Compound  Space group  System  Method  Remark  Result
Zr₃Ta₅C₈  C2/m  neutral vacancy on the Zr sublattice (site 2 of 2), 48-atom simulation cell, with respect to the elemental phases  HSE06  doubtful: it includes the strain energy of another functional's geometry  defect formation energy 6.81 eV
Ti₄CrCN₄  C2/m  neutral vacancy on the Ti sublattice (next to 2 C and 4 N), 30-atom simulation cell, with respect to the elemental phases  MACE-MPA-0 (machine-learned potential)  not the ground state  defect formation energy 4.52 eV
Hf₄CuGaC₂  P6̄m2  substitutional Ni impurity at the Cu site, 1 of 4 replaced  HSE06  -  density of states within about 0.4 eV of the Fermi level 0.360 states/eV per atom
Ag₂CuSnSe₄(100) surface  I4̄  14.7 Å thick  HSEsol  -  calculated band gap 0.00 eV